1. S2 Sn3 Te1 (Immm, No. 71): r2SCAN-L energy of formation -0.3 eV per atom
2. Au1 F1 Sr1 Te1 (P4/nmm, No. 129): PBEsol+D3 energy of formation -1.9 eV per atom
3. Sn1 Zr2 (I4/mcm, No. 140): PBEsol energy of formation -0.5 eV per atom
4. Cd3 Pb1 Se2 Te2 (Fmm2, No. 42): PET-OMat-S (machine-learned potential) energy of formation -0.5 eV per atom
5. Ag1 Mo3 O8 (C2/m, No. 12): PBEsol energy of formation -1.7 eV per atom
6. Mo1 N5 Ti4 (I4/mmm, No. 139): MACE-MPA-0 (machine-learned potential) energy of formation -1.5 eV per atom
7. Mg2 O8 Sr1 Ta2 (R3m, No. 160): r2SCAN-L energy of formation -2.8 eV per atom
8. SrAu4Bi4 (I4/m): r2SCAN energy of formation -0.2 eV per atom